DFT results

1. Al1 Sc3 Si2 (#63): r2SCAN+rVV10 magnetic moment 0.00 μB/atom
2. Br3 Ca1 Rb1 (#62), neutral V_Ca center, Ca-rich: r2SCAN+rVV10 formation energy 8.40 eV
3. N6 Nb5 (#193), single antimony impurity atom: DFT (r2SCAN) heat of solution of Sb 3.85 eV, heat of solution of Sb at saturation 3.85 eV, change of volume by one atom of Sb 5.1 Å³
4. Bi2 Se4 Sr1 (#166): r2SCAN+rVV10 density 6.60 g/cm³, energy above competing phases 37 meV/atom, cohesive energy 3.51 eV/atom
5. (11-22)-oriented Ca1 Si1 Zn1 surface (#187): DFT (r2SCAN) surface energy 1.00 J/m2
6. In3 Ni5 Pb3 Rh1 (#25): DFT (r2SCAN) formation energy -0.10 eV/atom
7. Al1 Sb1 Te1 Zn1 (#160): r2SCAN+rVV10 volume 28.7 Å³/atom
8. Co3 Dy3 Zn1 (#63): r2SCAN+rVV10 volume 18.5 Å³/atom
9. (010)-oriented Bi1 Ni2 Y2 surface (#65): the study of adsorption in HSE06+D4 (starting from r2SCAN's structures) adsorption energy of OH by HSE06+D4 -1.59 eV, adsorption energy of Cl by HSE06+D4 -2.13 eV, adsorption energy of Cl less that of OH by HSE06+D4 -0.54 eV
10. Pb15SnO16 (Cm): HSE06+D3 formation energy -1.06 eV/atom
11. Y4N2Te2S (C2/m): r2SCAN+rVV10 formation energy -1.99 eV/atom
12. CsTbMgTe3 (Cmcm): the study of doping limits (r2SCAN+rVV10, against HSE06's band edges) n-type doping limit below the conduction-band bottom -0.13 eV, p-type doping limit above the valence-band top 0.00 eV, higher doping limit 0.00 eV
13. Ge1 Sc3 Se2 (#71): r2SCAN+rVV10 elongation of the equilibrium shape 1.02, flatness of the equilibrium shape 1.051, mean surface energy of the equilibrium shape 0.86 J/m², formation energy of a 5 nm particle -1.469 eV per atom, sphericity of the equilibrium shape 0.83
14. BaGa2GeSe6 (P1): G0W0 with spin-orbit coupling calculated band gap 3.11 eV [measured: BaGa2GeSe6 (R3): band gap = 2.81 eV]
15. As1 Na3 S3 (#198): hybrid DFT (HSE06) calculated least direct gap 3.52 eV, calculated band gap with spin-orbit coupling 3.41 eV
16. Be2 Pb1 Zr2 (#65): DFT (r2SCAN) shear modulus 74 GPa, Young's modulus 180 GPa
17. AgZnGaSe3 (Cm): r2SCAN+rVV10 density 5.58 g/cm³, energy above competing phases 21 meV/atom, cohesive energy 3.26 eV/atom
18. Hf3Se4 (I4132), (110) surface: r2SCAN+rVV10 (remark: perhaps lowered by a distortion) surface energy 0.60 J/m2
19. Nd4 O7 Pd1 (#2): DFT (r2SCAN) (remark: 4f moments left out) magnetic moment 0.00 μB/atom
20. Be1 Na2 Se2 (#72): r2SCAN+rVV10 volume 20.6 Å³/atom
21. (112)-oriented N2 Ta1 Zr3 surface (#63): DFT (r2SCAN) work function 3.19 eV
22. Cs4KLiGa2F12 (R-3m): G0W0 with the Bethe-Salpeter equation (from r2SCAN) calculated optical gap by G0W0 and the Bethe-Salpeter equation 9.46 eV, energy of the lowest direct exciton by G0W0 and the Bethe-Salpeter equation 9.47 eV, calculated binding energy of the exciton that the optical gap counts 1.68 eV
23. Al1 In2 N3 (#36): DD-r2SCANH with spin-orbit coupling excess of the least direct gap over the band gap by DD-r2SCANH 0.00 eV
24. (103)-oriented As16 Cd3 Co1 In8 Sn4 surface (#119): r2SCAN+rVV10 surface energy 0.79 J/m2